Computed values

| Formula | Symmetry | Case | Theory | Result |
|---|---|---|---|---|
| ZnSnO3 | R32 | -1% biaxial strain in the (0001) plane | MACE-MPA-0 (machine-learned potential) | strain energy 2.270 meV/atom; avg. in-plane stress (+ = tension) -3.102 GPa |
| ZrNbCN | R3m, No. 160 | +3% uniaxial strain along [11-20] | PET-MAD-S 1.6 (machine-learned potential) | strain energy 10.87 meV/atom; longitudinal stress in uniaxial tension (+) or compression (−) 9.944 GPa |
| Na3H6TaO7 | R3, No. 146 | +0.8% biaxial strain in the (0001) plane | DFT (PBE) | strain energy 0.159 meV/atom; avg. in-plane stress (+ = tension) 0.549 GPa |
| Mg3SnSe2Te2 | Pmmm, No. 47 | +2.25% uniaxial strain along [001], other dimensions held | PET-OMAD-S (machine-learned potential) | strain energy 3.575 meV/atom; longitudinal stress in uniaxial tension (+) or compression (−) 2.025 GPa |